DFT results

corundum (Al$_{2}$O$_{3}$), ($\mathrm{Si_{Al}}$ + $\mathrm{V_{O}}$) complex, lowest-energy configuration for each charge state by DFT-HSE06 (remark: not checked against measurements) -> lowest principal value of the elastic dipole (positive if it expands the crystal) (charge +1, Fermi level at the valence band top) -9.7 eV, middle principal value of the elastic dipole (positive if it expands the crystal) (charge +1, Fermi level at the valence band top) -6.3 eV, highest principal value of the elastic dipole (positive if it expands the crystal) (charge +1, Fermi level at the valence band top) 1.1 eV
silanol-terminated SiO$_{2}$(101) in the α-cristobalite structure, α$_{OH}$ = 4.9 OH/nm² (single silanols only), reaction O-HfCl3* + H2 → O-HfHCl2* + HCl (co-reactant's ligand exchange; following O-H* + HfCl4 → O-HfCl3* + HCl; the grafted Hf is bonded to one O and one OH of the surface), periodic surface cell, 1.63 nm² by RPBE//r²SCAN+rVV10 (remark: r2SCAN+rVV10 missed its lab check on barriers) -> activation barrier (from the adsorbed state) 1.71 eV, transition-state energy (relative to the separated reactants) 1.72 eV, reverse barrier (from the adsorbed products) 0.17 eV, overall barrier (largest rise from any state to a later one, desorption included) 1.72 eV
oxygen vacancy in amorphous indium–gallium–zinc oxide (In:Ga:Zn atomic ratio 3:2:1), E$_{F}$ at CBM, ½O$_{2}$ as reference state, 174-atom structure no. 4 by DD-PBE0 (remark: a learned potential made the glass; not checked against measurements; corrected for the glass's own relaxation; a lower path may be missing) -> lowest formation energy plus long-range migration barrier (charge +2) 3.98 eV
Mo (bcc) sigma-5 (210)[001] symmetric tilt boundary containing C, solute swapped for a Mo atom 1.0 Å from the plane of the boundary, one per 0.89 nm² of boundary area by DFT-r2SCAN (remark: this method missed its lab check; the solute relaxes over 1 Å off that site) -> segregation energy from an interstitial site in bulk Mo (negative if bound) -1.94 eV
InGaZnO$_{4}$ in a low-density amorphous state at 5.24 g/cm³, In atom (with a share of the trapped electrons; neighbours O at 2.06 and 2.15 Å; H at 1.89 Å; nearest metal In at 2.76 Å; 1.55 Å from the defect) at an O vacancy holding one H (charge -1; as H on metal; the missing O was bonded to 2 In and 2 Zn; nearest metals In at 1.5 Å, In at 2.1 Å, Zn at 2.5 Å, Zn at 2.6 Å and Ga at 3.9 Å) by LAK ΔSCF on r²SCAN geometries (remark: not checked against measurements; a learned potential made the glass; metals trap two of the electrons, and in HSE06 such forms are almost never as stable as charge +1; without the cell's charged background, about 0.2 eV higher per unit of positive charge) -> core-level In 3d binding-energy shift (relative to its element's mean in the defect-free film) 0.33 eV
Si(100)-(2×1), with one H on each dimer atom, etch step (*Si)2(*SiH)SiH + HF(g) + HF(g) → (*Si)2(*SiH)SiF + HF(g) + H2(g) (HF replacing H, with a second HF as the proton's relay), 1.18 nm² cell by RPBE//r²SCAN+rVV10 (remark: r2SCAN+rVV10 missed its lab check on barriers) -> activation barrier (from the adsorbed state) 1.20 eV, transition-state energy (relative to the separated reactants) 1.18 eV, reverse barrier (from the adsorbed products) 2.06 eV
O⁻ + Ru(OH)$_{2}$⁺ ion-pair channel of gas-phase RuO(OH)$_{2}$ under electron impact by ωB97M-V//ωB97X-D3(BJ) (remark: not checked against measurements; unsure, as CCSD(T) disagrees; a ground state's spin is unsure) -> thermochemical threshold energy at 0 K 11.68 eV
gas-phase dissociative ionization e⁻ + GaMe2 → GaMe + CH3⁺ + 2 e⁻ by CCSD(T)//ωB97X-D3(BJ) (remark: not checked against measurements) -> thermochemical threshold energy at 0 K 11.16 eV